DFT results

Compound; Space group; Theory; Volume per atom [Å3/atom]
HgZn4Te5; R3m; r2SCAN; 29.9